DFT results

| Compound | Symmetry | Theory | Remark | Result |
|---|---|---|---|---|
| orthorhombic SrZn2 | No. 74 | GGA-PBEsol | - | energy of formation -0.21 eV/atom |
| LiGaS2 | I-42d | r2SCAN+rVV10 | - | net moment 0.00 μB/atom |
| hexagonal DyInMg | No. 189 | GGA-PBEsol | - | mean linear thermal expansion at 300 K in the full quasi-harmonic approximation by PBEsol 14.5 10⁻⁶/K; share of the other modes' expansion at 300 K that stiffening modes cancel, by PBEsol 0.0 %; mismatch with 21 × 10⁻⁶/K of the mean linear thermal expansion at 300 K by PBEsol 7.4 10⁻⁶/K |
| tetragonal GaNaTe2 | No. 140 | r2SCAN+rVV10 | - | density 5.10 g/cm³; energy above competing phases -6 meV/atom; cohesive energy 3.00 eV/atom |
| tetragonal H2MoTa2 | No. 119 | r²SCAN | - | highest vibration at Γ, without the longitudinal shift 1497 cm⁻¹; lowest optical vibration 138 cm⁻¹; frequency of H in step with its own copies 1283 cm⁻¹ |
| orthorhombic KTl2 | No. 74 | linear response in PBEsol | - | electron-phonon coupling λ 0.97 |
| rhombohedral AgLiO6V2 | No. 146 | r2SCAN+D4 | - | density 4.97 g/cm³ |
| orthorhombic As2GeK2 | No. 72 | G0W0 from r2SCAN (with r2SCAN's spin-orbit coupling added) | - | calculated least direct gap by G0W0 with spin-orbit coupling 2.09 eV; calculated excess of the least direct gap over the band gap by G0W0 with spin-orbit coupling 0.12 eV |
| tetragonal AgInS4Si | No. 82 | r²SCAN | - | density 3.71 g/cm³; energy above competing phases 2 meV/atom; cohesive energy 3.77 eV/atom |
| tetragonal Fe2NiRh | No. 139 | r²SCAN | - | density 9.10 g/cm³; cohesive energy 4.97 eV/atom; states at Fermi level 0.801 per eV per atom |
| rock-salt BaS | Fm-3m | DD-r2SCANH with spin-orbit coupling | - | excess of the least direct gap over the band gap by DD-r2SCANH 0.10 eV |
| Y2Zr3O9 | P-1 | r²SCAN | - | static permittivity 26.1 |
| ScMg | Fd-3m | r²SCAN | the magnetic order is undecided | largest atomic moment 0.16 μB; magnetisation 0.00 T; size of the spin polarisation at Fermi level 0.0 %; lead of parallel spins over the best other order -4 meV per magnetic atom |
| ScNiZnAl | F-43m | r²SCAN | - | volume 14.6 Å³/atom |
| cubic SrTl3 | No. 221 | GGA-PBEsol | - | mean linear thermal expansion at 300 K in the full quasi-harmonic approximation by PBEsol 45.2 10⁻⁶/K; share of the other modes' expansion at 300 K that stiffening modes cancel, by PBEsol 0.0 %; adiabatic warming under pressure at 300 K by PBEsol 19.8 K/GPa |
| rhombohedral S5Sc4Tb | No. 166 | r²SCAN | - | density 4.49 g/cm³; energy above competing phases 22 meV/atom; states at Fermi level 0.50 per eV per atom |
| WAlB | Cmcm | time-dependent r2SCAN | - | main peak of electron energy loss by TDDFT 23.1 eV |
| tetragonal BaLa2S5Zn | No. 140 | r²SCAN | - | net moment 0.00 μB/atom |
| rhombohedral In3Se4 | No. 166 | r2SCAN+rVV10 | - | density 6.22 g/cm³; energy above competing phases 11 meV/atom; cohesive energy 3.34 eV/atom; states at Fermi level 0.14 per eV per atom |
| Ni2PdGa2 | P3m1 | GGA-PBE | - | energy of formation -0.36 eV/atom |
| cubic BeCuP | No. 216 | HSE06 | - | volume 12.8 Å³/atom |
| KAgI2 | Cmc21 | GGA-PBEsol | - | change of the mean refractive index with pressure 49.84 10⁻³ per GPa; largest stress-optic coefficient 53.42 per TPa; largest acousto-optic figure of merit for longitudinal sound 116.34 10⁻¹⁵ s³/kg; largest Brillouin figure n⁷p²/ρv 1115.9 10⁻⁹ m² s/kg |
| hexagonal ILa2Ni2 | No. 187 | GGA-PBEsol | - | density 6.97 g/cm³; states at Fermi level 0.89 per eV per atom |
| monoclinic KScSe3Zn | No. 11 | r2SCAN+rVV10 | - | density 4.14 g/cm³; cohesive energy 3.99 eV/atom |